GGA-PBEsol predicts that PtNiTe2 (R3m) (-0.8% biaxial strain in the (0001) plane) has a density of states N(E) averaged over approximately E_F ± 0.2 eV of 0.494 states/eV per atom, a mean magnitude of the group velocity on the Fermi surface of 7.083 10⁵ m/s, a strain energy of 1.187 meV/atom and a mean in-plane stress σ_∥ (positive = tensile) of -1.207 GPa.
GGA-PBEsol gives tetragonal RuNiGe2 (ruthenium nickel germanide) (No. 123) (+3% biaxial strain in the (001) plane, other dimensions held) a density of states N(E) averaged over approximately E_F ± 0.2 eV of 0.672 states/eV per atom.
GGA-PBE gives hexagonal AuCuV2Se4 (gold copper vanadium selenide) (No. 187) a density of states N(E) averaged over approximately E_F ± 0.2 eV of 0.518 states/eV per atom.
GGA-PBEsol gives rhombohedral MnHgSSe (No. 160) a density of states N(E) averaged over approximately E_F ± 0.2 eV of 0.425 states/eV per atom, a mean magnitude of the group velocity on the Fermi surface of 2.993 10⁵ m/s, a spin polarization around the Fermi energy of -24.42 % and a largest atomic spin magnetic moment of 2.463 μB.